Simulation summary

Formula & Space group & System & Method & Hole mass (harmonic mean over directions) [m_e] & Energy relative to the unstrained cell [meV/atom] & Mean in-plane stress, positive in tension [GPa] \\
\hline
CsHgAs3O6 & R3 & +2% biaxial strain in the (0001) plane & r2SCAN meta-GGA & 0.940 & 1.951 & 0.937 \\